Simulation summary

| formula | space group | system | functional | result |
|---|---|---|---|---|
| AgCu2MnSe4 | P1 | - | hybrid DFT (HSE06) | largest spin moment on one atom 4.131 μB |
| Fe4CoNi3 | P4mm | - | DFT (PBEsol) | largest spin moment on one atom 2.450 μB |
| Na₂CaMnP₂O₈ | P-3m1 | - | DFT (r2SCAN) | largest spin moment on one atom 4.555 μB |
| CrSnO2 | P63/mmc | spins up-up-down-down | DFT (PBEsol) | largest spin moment on one atom 2.831 μB; energy relative to the parallel start 1.796 meV per Cr atom; density of states within about 0.4 eV of the Fermi level 0.182 states/eV per atom |
| TiAlO₃ | R3m | - | DFT (r2SCAN) | largest spin moment on one atom 0.891 μB; median energy of the optical transitions 4.854 eV |
| VHfS4 | I-4 | spins ferromagnetic | PBEsol+SOC | largest spin moment on one atom 0.868 μB; largest orbital moment on one atom, in size 0.037 μB |
| SrVF6 | R-3m | on the lattice of BaVF6 | hybrid DFT (HSE06) | largest spin moment on one atom 0.959 μB |
| CaMgV₄O₁₀ | Amm2 | - | hybrid DFT (HSE06) | largest spin moment on one atom 0.781 μB |